When the band of the symmetric Ga-C stretch of CH3 bonded to Ga (mixed with the Ga-O stretch of O bonded to Ga and Si; motion of the slab's own bonds; 2 modes per cell) at the reacting site after the step O-SiMe3* + GaMe3 → O-GaMe2* + SiMe4 (earlier: SiMe3(NMe2) binds at O-H and loses NMe2 as HNMe2) on α-cristobalite SiO2(101) with a single-silanol density of 4.9 nm⁻² (cell area 1.6 nm²) is calculated with GGA-PBEsol (remark: the product may have lower forms), the mean length of the stretching bonds is 1.941 Å.